Computed values

Formula; Symmetry; Case; Theory; Remark; Frequency below which heat is carried in 100 nm grains (50%) [cm-1]; Frequency below which heat is carried in 100 nm grains (90%) [cm-1]
alabandite (MnS); -; at 300 K; r2SCAN meta-GGA; These force constants put the top of the spectrum at 303 cm⁻¹, where frozen waves give 320, so the fit is doubtful; 117; 213
CsPd2F5; Imma; at 300 K; r2SCAN meta-GGA; -; 52; 273
rhombohedral barium ruthenium oxide (Ba₃Ru₂O₉); #167; at 300 K; r2SCAN meta-GGA; -; 46; 158
hexagonal Cl3 O6 Pr3 W1; #176; at 300 K; r2SCAN meta-GGA; -; 65; 274
beta-NaFeO₂; -; at 600 K; r2SCAN+U; -; 75; 192
tetragonal As2 Fe1 O8 Sc1; #119; at 300 K; r2SCAN+U; -; 119; 313
CaFeO2; P-421m; at 600 K; r2SCAN+U; -; 101; 296
hexagonal barium silver arsenide (BaAgAs); #194; at 300 K; r2SCAN+rVV10; -; 56; 91
LaYTe3; Cmcm; at 300 K; r2SCAN+rVV10; -; 63; 142
Ra2MgCl6; P21/c; at 300 K; r2SCAN+rVV10; -; 29; 175
Zn2Mn2Nb2O9; P-3c1; at 300 K; r2SCAN+U; -; 74; 296
BaSm2S4; Pnma; at 600 K; r2SCAN+rVV10; -; 50; 106
Ag2PdCr2S6; C2/m; at 600 K; r2SCAN meta-GGA; -; 95; 174
monoclinic K3 Np1 O6; #14; at 300 K; r2SCAN meta-GGA; -; 50; 557
LiYF4; I41/a; at 600 K; r2SCAN meta-GGA; -; 71; 267
rhombohedral calcium tungsten oxide (Ca₃WO₆); #148; at 600 K; r2SCAN meta-GGA; -; 64; 209
orthorhombic Ga3 P1 Se3; #31; at 300 K; r2SCAN meta-GGA; -; 62; 126
monoclinic B6 Ba3 H2 O13; #7; at 300 K; r2SCAN meta-GGA; -; 78; 625
LuInO3; P63cm; at 300 K; r2SCAN meta-GGA; -; 70; 152
monoclinic niobium vanadium oxide (NbVO₄); #13; at 600 K; r2SCAN+U; -; 115; 326
rhombohedral cobalt indium tin oxide (Co₂InSnO₆); #146; at 300 K; r2SCAN+U; -; 90; 174
tetragonal vanadium cobalt antimonide (V₄Co₅Sb₅); #82; at 600 K; r2SCAN meta-GGA; -; 68; 142
tetragonal cobalt manganese chromium oxide (CoMnCrO₄); #91; at 300 K; r2SCAN+U; -; 115; 291
rhombohedral P2 Pt1 S6; #146; at 600 K; r2SCAN+rVV10; -; 55; 97
orthorhombic Br1 Eu1 I1; #62; at 600 K; r2SCAN+rVV10; -; 37; 75
monoclinic Cu1 O6 Pt1 Te1; #15; at 300 K; r2SCAN meta-GGA; -; 83; 227
goethite (FeO(OH)); Pnma; at 600 K; r2SCAN+U; -; 117; 276
BeS; P42/mnm; at 300 K; r2SCAN meta-GGA; -; 173; 276
HfOS; P213; at 300 K; r2SCAN meta-GGA; -; 76; 173
trigonal B1 Ba1 O5 P1; #154; at 600 K; r2SCAN meta-GGA; -; 102; 690
orthorhombic calcium zinc antimonide (Ca₂ZnSb₂); #72; at 600 K; r2SCAN+rVV10; -; 39; 120
orthorhombic zinc vanadium oxide (ZnV₃O₈); #45; at 300 K; r2SCAN+U; -; 55; 222